Simulation summary

CsTlZrBr₆ (R3, #146) was studied in DFT (LDA) (remark: doubtful: the cell and its end members may not have kept one structure), where its alloy formation enthalpy from the R3̄ parent compounds Tl₂ZrBr₆ and Cs₂ZrBr₆ equals 9.149 meV per atom.